{"compound": "methylated amorphous SiO2 (a model of SiOCH), with 2.8 Si-CH3 and 1.4 OH per nm²", "system": "HfCl4 adsorbed, 1.45 nm² cell, gas at 10 Pa", "method": "transition-state theory on r²SCAN+rVV10", "remark": "not checked against measurements; one patch of a glass that a learned potential made; the slab may have a lower form", "log10 of the equilibrium fractional coverage by the intact molecule, ignoring reactions (250 °C)": -4.2}
{"compound": "clean Cu(111) surface", "system": "reaction AlMe2(OiPr) → AlMe(OiPr)* + Me* (AlMe2(OiPr) = isopropoxodimethylaluminium) at a full inhibitor layer of acetylacetone (enol) (bound by Hacac → C5H7O2* + ½ H2; 2.7 per nm²), 1.48 nm² of surface per supercell", "method": "rev-vdW-DF2//r²SCAN+rVV10", "remark": "not checked against measurements; the inhibitors move aside, over an unknown barrier; the top may be a constrained point on the way into the layer", "transition-state energy (relative to the separated reactants) [eV]": -0.08, "shift of the transition-state energy by the inhibitor (inhibited less uninhibited surface, each at its best site) [eV]": 0.66}
{"compound": "amorphous InGaZnO4 of low density (4.75 g/cm³)", "system": "O atom (of a hydroxyl; neighbours Zn at 2.11 Å (which has 3 O), In at 2.16 Å (5 O), Ga at 2.28 Å (5 O); H at 0.965 Å; 0.97 Å from the defect) at interstitial H (charge -1; as a hydroxyl; nearest metals Zn at 2.6 Å, In at 2.7 Å, Ga at 2.7 Å, Zn at 2.8 Å and Ga at 2.9 Å)", "method": "HSE06 on r²SCAN geometries", "remark": "such values missed their lab check; a learned potential made the glass; metals trap two of the electrons, and in HSE06 such forms are almost never as stable as charge +1; includes a lasting rearrangement of the glass", "quadrupole coupling C_Q of ¹⁷O [MHz]": -6.71, "field-gradient asymmetry η": 0.68}
{"compound": "m-HfO2", "system": "B_Hf, charge +1, spin 1, about C1 symmetry, nucleus: Hf with 7 O at 2.03 to 2.25 Å, 6.3 Å from the atom with the most spin", "method": "PBEsol on HSE06 geometries", "remark": "a lower, rearranged state exists", "net spin on the atom (in its Voronoi cell) [electrons]": 0.009}